DFT results

the reaction Mo(CH2CHCH2)Cp(CO)2* → Mo(cyclo[CCHCHCHCH])(CH2CHCH2)(CO)2* + H* on Mo(111) by harmonic transition-state theory on optB88-vdW//rev-vdW-DF2 (remark: the same calculation in rev-vdW-DF2 missed its lab check on barriers) → log10 kf(200 °C) in s⁻¹ 9.6, log10 kf(300 °C) in s⁻¹ 10.5, log10 kf(400 °C) in s⁻¹ 11.1, log10 of the site-normalized backward rate constant in s⁻¹ at unit coverages, 300 °C -0.7, log10 of the reactive uptake coefficient per gas-surface collision at T = 300 °C 0.0